Simulation summary

[DFT-PBEsol] Ti2FeAuCo2Al2 (P-4m2) (remark: not the ground state): calculated band gap = 0.00 eV
[DFT (LDA)] Ti2VSi3 (Amm2), under biaxial strain of +0.5% in the (010) plane: calculated band gap = 0.00 eV
[AM05] MgMnBr6 (P312): calculated band gap = 0.27 eV
[MS-B86bl] Sr12Si3GeO4 (Pm), +3% uniaxial deformation along [001]: calculated band gap = 0.68 eV
[DFT (r2SCAN)] PdCoNi4 (Pmmm): calculated band gap = 0.00 eV
[HSE06@PBE] Sn5Ge3O8 (P4mm), +1.5% biaxial strain in the (001) plane, other dimensions held: calculated band gap = 0.98 eV
[r2SCAN0] Mg2Sn5ZnO8 (P4mm): calculated band gap = 2.07 eV
[hybrid DFT (HSE06)] Cu2InAlO4 (P2/m), 4.5 GPa: calculated band gap = 2.64 eV
[HISS] MoNbS4 (Amm2): calculated band gap = 0.00 eV
[DD-PBE0] Cs2NaNF6 (Fm-3m), 9 GPa: calculated band gap = 5.83 eV
[hybrid DFT (HSE06)] MgAg2SiSe4 (I-42m): calculated band gap = 1.81 eV
[DFT (r2SCAN)] HgB2GeO6 (R-3), under biaxial strain of -1.5% in the (11-20) plane: calculated band gap = 2.77 eV
[r2SCAN0] CH3Cl (Cmc2_1), 4.5 GPa: calculated band gap = 8.27 eV
[hybrid DFT (HSE06)] Ge2Sn2STe3 (P4mm): calculated band gap = 0.44 eV
[HSE06+D3(BJ)] Hf2PtSe6 (R-3): calculated band gap = 1.32 eV
[DD-RSH-CAM] Ba3CaS4 (Pmma): calculated band gap = 3.74 eV
[rev-vdW-DF2] Mo3S4Te2 (P-3m1): calculated band gap = 0.00 eV
[DFT (r2SCAN)] Sn4Ge4SeSTe6 (P-1), -1.2% biaxial strain in the (001) plane (remark: doubtful: the gap is so narrow that the bands may be crossed or inverted): calculated band gap = 0.03 eV
[DFT (r2SCAN)] TaCoNiGa (F-43m): calculated band gap = 0.00 eV
[PBEsol+DMFT] Zr2FeIn (P4/mmm): calculated band gap = 0.00 eV
[hybrid DFT (HSE06)] Al6MoO12 (R-3): calculated band gap = 3.93 eV
[DFT (LDA)] MgTiZn (P4/nmm): calculated band gap = 0.00 eV
[DSH] corundum-type In2O3 (R-3c), -3% uniaxial strain along [1-100]: calculated band gap = 3.55 eV [measured: unstrained In2O3 (corundum (α), R-3c): optical gap 3.7 eV]
[hybrid DFT (HSE06)] rutile SnO2, shear strain of +1.5% between the [110] and [001] directions (remark: doubtful: two programs disagree under PBEsol): calculated band gap = 2.90 eV [measured: unstrained SnO2 (rutile, P42/mnm): band gap 3.5 eV]
[DFT (r2SCAN)] Cd2Zn4S5Te (P3), lattice fixed to that of Mg2Zn4S5Te: calculated band gap = 2.25 eV
[hybrid DFT (HSE06)] Cd2Nb2O7 (C2/m), lattice fixed to that of Mg2Nb2O7: calculated band gap = 4.72 eV
[HSE06+D3(BJ)] Pt3TeSe5 (R3): calculated band gap = 0.00 eV
[HSE12s] Cu2ZnGeTe4 (Aem2): calculated band gap = 0.00 eV
[MS-B86bl] Ti2NbSb (P4/mmm), lattice fixed to that of Hf2NbSb: calculated band gap = 0.00 eV
[r2SCANh] NaTaI6 (C2/m), under biaxial strain of -1% in the (010) plane: calculated band gap = 1.75 eV
[HISS] AlAsSSe3 (P1), +1.6% uniaxial strain along [010], other dimensions held: calculated band gap = 2.47 eV
[HSEsol] AlMo5 (Cmmm), under biaxial strain of +0.75% in the (010) plane: calculated band gap = 0.00 eV